Ge3C (1 0 0) (space group P-4m2, No. 115), thickness t = 9.1 Å; DFT (PBEsol); average nearest-neighbour interatomic distance: 2.142 angstrom; distance between the top and bottom atomic planes of the slab: 8.640 angstrom; smallest interatomic separation: 1.925 angstrom
Ta (0 0 1) (space group Im-3m, No. 229), thickness t = 6.6 Å; DFT (PBE); average nearest-neighbour interatomic distance: 2.795 angstrom; distance between the top and bottom atomic planes of the slab: 4.706 angstrom; smallest interatomic separation: 2.795 angstrom
LiBiCl4 (space group C2/m), sheet, 1 layer; PBE+D3(BJ); average nearest-neighbour interatomic distance: 2.635 angstrom; thickness d from the bottommost to the topmost atom: 3.137 angstrom; lattice parameter a: 3.907 angstrom; cell parameter along the b axis: 6.618 angstrom
Cs2Te (0 0 1) (space group Pnma, No. 62), thickness t = 22.8 Å; DFT (PBEsol); average nearest-neighbour interatomic distance: 3.692 angstrom; distance between the top and bottom atomic planes of the slab: 20.84 angstrom; smallest interatomic separation: 3.587 angstrom